Computed values

Crystal	System	Theory	Remark	Result
Cu(111) (clean surface)	inhibitor layer of trimethoxy(propyl)silane (bound by Si(nPr)(OMe)3 → SiC6H15O3* + ½ H2), supercell area of 1.48 nm²	RPBE//r2SCAN+rVV10	r2SCAN+rVV10 missed its lab check on layers' densities and losses; the full layer is bonded otherwise than a lone molecule; the full layer is unfavourable at 200 °C and 100 Pa; this layer may not form	saturation coverage (until sites run out or further molecules gain over 0.5 eV less than the first) 1.3 molecules per nm²
pristine TiN(100)	inhibitor layer of hexanethiol (bound by HexSH → C6H13S* + ½ H2), supercell area of 1.78 nm²	RPBE//r2SCAN+rVV10	r2SCAN+rVV10 missed its lab check on layers' densities and losses	saturation coverage (until sites run out or further molecules gain over 0.9 eV less than the first) 5.0 molecules per nm²
amorphous SiO2 with 4.1 OH per nm²	inhibitor layer of acetic acid (bound by AcOH + OH* → C2H3O2* + H2O), 1.45 nm² cell	ωB97M-V//r2SCAN+rVV10	r2SCAN+rVV10 missed its lab check on layers' densities and losses; one patch of a glass that a learned potential made; the slab has a lower form	saturation coverage (until sites run out or further molecules gain over 0.5 eV less than the first) 3.4 molecules per nm²
amorphous Al2O3 with 7.2 OH per nm²	inhibitor layer of methoxytrimethylsilane (bound by SiMe3(OMe) + H* → SiC3H9* + CH4O), 1.11 nm² cell	r2SCAN+rVV10	this method missed its lab check on layers' densities and losses; one patch of a glass that a learned potential made; sensitive to the site; the slab has a lower form; this layer may not form	saturation coverage (until sites run out or further molecules gain over 0.5 eV less than the first) 2.7 molecules per nm²